First-principles data

Crystal & Case & Method & Remark & Result \\
\hline
tetragonal rutile SnO2 & Zn interstitial defect & DD-RSH-CAM + a hydrogenic model with r2SCAN's band mass & a lower state may be missing; the host's gap may be too wide; this method missed its lab check & transition level above valence band (+2/+1) 4.04 eV; transition level below conduction band (+2/+1) 0.10 eV; transition level above valence band (+1/0) 4.12 eV; transition level below conduction band (+1/0) 0.03 eV \\
C on Se's site in free-standing monolayer GeSe (puckered) & - & r2SCAN+rVV10+SOC & such values missed their lab check & transition level above valence band (-1/-2) 1.69 eV; transition level below conduction band (-1/-2) -0.12 eV; transition level relative to the vacuum level (-1/-2) -3.28 eV \\